Calculated properties

At the binary-encounter-Bethe (BEB) theory on Hartree-Fock orbitals with an ωB97M-V threshold level, gaseous SbMe2(NEt2) (name: (diethylamido)dimethylantimony) (remark: not checked against measurements) shows a total electron-impact ionization cross section Q<sub>ion</sub>(50 eV) of 22.6 Å², a total electron-impact ionization cross section Q<sub>ion</sub>(70 eV) of 23.6 Å², a total electron-impact ionization cross section Q<sub>ion</sub>(100 eV) of 22.8 Å², a total electron-impact ionization cross section Q<sub>ion</sub>(200 eV) of 17.7 Å², a total electron-impact ionization cross section Q<sub>ion</sub>(500 eV) of 10.2 Å² and a total electron-impact ionization cross section Q<sub>ion</sub>(1000 eV) of 6.16 Å². At the binary-encounter-Bethe (BEB) theory on G0W0 levels//ωB97X-D3(BJ) level, gaseous SiH(NEt2)2 (name: bis(diethylamido)hydridosilicon) (remark: not checked against measurements) shows a total electron-impact ionization cross section Q<sub>ion</sub>(50 eV) of 31.4 Å², a total electron-impact ionization cross section Q<sub>ion</sub>(70 eV) of 32.9 Å², a total electron-impact ionization cross section Q<sub>ion</sub>(100 eV) of 31.7 Å², a total electron-impact ionization cross section Q<sub>ion</sub>(200 eV) of 24.8 Å², a total electron-impact ionization cross section Q<sub>ion</sub>(500 eV) of 14.4 Å² and a total electron-impact ionization cross section Q<sub>ion</sub>(1000 eV) of 8.66 Å².